Crystal & Method & Result \\
\hline
1L-MgCl$_2$/1L-SbI$_3$ & r2SCAN+rVV10 & binding energy 8.39 meV/Å²; spacing 3.63 Å; interface dipole -0.0476 eV \\
Pm-3m PrMg(110) on Ia-3 Dy2O3(110) & r2SCAN+rVV10 & shortest distance across 2.33 Å; interface dipole 1.95 eV \\